ordered PbZr₀.₅Ti₀.₅O₃ (space group Pmm2), +2% (010) biaxial strain
functional: PBE
longest distance from Pb to its first shell of neighbours: 2.955 Å
strain normal to the (010) plane: -1.339 %

PbZrO3 (space group Amm2), -2% uniaxial strain along [010]
functional: r2SCAN
longest distance from Pb to its first shell of neighbours: 2.650 Å
mean transverse strain: 0.670 %

BaPb₂As₂O₈ (space group P1), +1% (010) biaxial strain
functional: PBEsol
longest distance from Pb to its first shell of neighbours: 2.993 Å
strain normal to the (010) plane: -1.132 %

ordered PbCdS₁.₇₅Se₀.₂₅ (space group Cm), uniaxially strained by +1.2% along [001]
functional: PBEsol
longest distance from Pb to its first shell of neighbours: 3.299 Å
mean transverse strain: -0.280 %

CsPbClI₂ (space group Pmmm), 1 GPa
functional: PBE
longest distance from Pb to its first shell of neighbours: 2.795 Å
change in volume: -5.804 %

Pb₂SnSe₃ (space group Pmmm), 4.5 GPa
functional: PBEsol
longest distance from Pb to its first shell of neighbours: 3.152 Å
change in volume: -6.475 %

PbSi₂Ge₃ (space group Cm), +1.5% (100) biaxial strain
functional: PBEsol
longest distance from Pb to its first shell of neighbours: 2.714 Å
strain normal to the (100) plane: -1.371 %

SnGe6Pb (space group Pm), -2% biaxial strain in the (100) plane
functional: PBE
longest distance from Pb to its first shell of neighbours: 2.717 Å
strain normal to the (100) plane: 1.114 %

Pb₂Ti₂P₃F₃ (space group Pmmm), -4.5% (001) biaxial strain
functional: PBEsol
longest distance from Pb to its first shell of neighbours: 3.079 Å
strain normal to the (001) plane: 3.377 %

PbGe₉ (space group Imm2), uniaxially strained by -4.5% along [100]
functional: PBE
longest distance from Pb to its first shell of neighbours: 2.735 Å
mean transverse strain: 1.068 %

Pb2SiC (space group Pmm2), -2.4% uniaxial strain along [001]
functional: rev-vdW-DF2
longest distance from Pb to its first shell of neighbours: 3.180 Å
mean transverse strain: 0.707 %

Pb2TiRuO6 (space group Pmm2), +1.6% biaxial strain in the (001) plane
functional: PBE
longest distance from Pb to its first shell of neighbours: 3.125 Å
strain normal to the (001) plane: -1.662 %